Simulation summary

With the Bethe-Salpeter equation (on r2SCAN's bands, from G0W0's gap), we obtain for SnSi3O8 [P3221] (gap: G0W0) a calculated excitation energy of the lowest bright exciton (using the G0W0 quasiparticle gap) of 5.91 eV.
Calculations on magnesium zirconium trioxide [R3̄] (gap: G0W0) with the Bethe-Salpeter equation (on r2SCAN's bands, from G0W0's gap) yield a calculated excitation energy of the lowest bright exciton (using the G0W0 quasiparticle gap) of 5.95 eV.